compound	space group	case	method	result
TiTaNb6	Amm2	Mn substituting for Nb (site 2 of 4), 1 in 24	r2SCAN meta-GGA	electronic DOS in a window of about ±0.4 eV centered on the Fermi energy 1.304 states/eV per atom
δ′-NbN	P63/mmc	Ag substituting for Nb, 1 in 18	r2SCAN meta-GGA	electronic DOS in a window of about ±0.4 eV centered on the Fermi energy 0.242 states/eV per atom
Ag6SnSb	P4/mmm	neutral Sb vacancy, 32-atom cell	SCAN+rVV10	electronic DOS in a window of about ±0.4 eV centered on the Fermi energy 0.286 states/eV per atom
Sc-Ag-Cu compound Sc6Ag5Cu	Immm, #71	neutral Sc vacancy defect (next to 6 Ag, 2 Cu and 6 Sc), 24-atom supercell	HSE06 hybrid DFT	electronic DOS in a window of about ±0.4 eV centered on the Fermi energy 0.626 states/eV per atom
C1 N3 S3 Sc8	R-3m, #166	neutral S vacancy defect, 30-atom supercell	r²SCAN+D3(BJ)	electronic DOS in a window of about ±0.4 eV centered on the Fermi energy 0.387 states/eV per atom
Sr-Pt compound Sr3Pt	P312, #149	K substitutional on Sr, substituted fraction x = 1/18	r2SCAN meta-GGA	electronic DOS in a window of about ±0.4 eV centered on the Fermi energy 0.547 states/eV per atom
NbMoO4	I-4m2	neutral O vacancy (next to 1 Mo and 2 Nb), 30-atom cell	SOGGA11	electronic DOS in a window of about ±0.4 eV centered on the Fermi energy 0.256 states/eV per atom
CaIrO3 (calcium iridium oxide)	P6322, #182	S substitutional on O, substituted fraction x = 1/18	r²SCAN+rVV10	electronic DOS in a window of about ±0.4 eV centered on the Fermi energy 0.392 states/eV per atom
Sr2Pt4Ga3Sn	P-4m2	-	r2SCAN meta-GGA	electronic DOS in a window of about ±0.4 eV centered on the Fermi energy 0.457 states/eV per atom
L12 TaIr3	Pm-3m, #221	Mn substitutional on Ta, substituted fraction x = 1/8	HISS	electronic DOS in a window of about ±0.4 eV centered on the Fermi energy 0.245 states/eV per atom; spin polarisation of the electronic states near the Fermi level 12.88 %; net spin magnetisation per cell 4.607 μ_B; highest spin moment of any atom 4.405 μ_B
Fe-Co compound FeCo3	P-3m1, #164	Ru substitutional on Fe, 12.5% Ru-doped	r2SCAN meta-GGA	electronic DOS in a window of about ±0.4 eV centered on the Fermi energy 0.944 states/eV per atom; spin polarisation of the electronic states near the Fermi level -58.57 %; net spin magnetisation per cell 59.43 μ_B; highest spin moment of any atom 2.696 μ_B
La-Ni compound La7Ni16	Fmm2, #42	-	r2SCAN meta-GGA	electronic DOS in a window of about ±0.4 eV centered on the Fermi energy 0.622 states/eV per atom
TaNb2N3 (tantalum niobium nitride)	Imm2, #44	-	HSE12s	electronic DOS in a window of about ±0.4 eV centered on the Fermi energy 0.038 states/eV per atom
La5Sn3O (lanthanum tin oxide)	P63/mcm, #193	C substitutional on O, substituted fraction x = 1/4	r2SCAN meta-GGA	electronic DOS in a window of about ±0.4 eV centered on the Fermi energy 0.505 states/eV per atom
Mg-Hf-Ga compound Mg2HfGa5	P-1, #2	neutral Mg vacancy defect, 32-atom supercell	DFT (PBEsol)	electronic DOS in a window of about ±0.4 eV centered on the Fermi energy 0.368 states/eV per atom
La-Y-Bi compound LaYBi	P4/nmm, #129	neutral Y vacancy defect, 24-atom supercell	HSE06 hybrid DFT	electronic DOS in a window of about ±0.4 eV centered on the Fermi energy 0.692 states/eV per atom